Calculated properties

r²SCAN gives Ta3AlC2 MAX phase a vibrational free energy (50 K) of 63 meV/atom, a vibrational free energy (100 K) of 61 meV/atom, a vibrational free energy (200 K) of 50 meV/atom, a vibrational free energy (298 K) of 31 meV/atom, a vibrational free energy (600 K) of -64 meV/atom and a vibrational free energy (1000 K) of -244 meV/atom.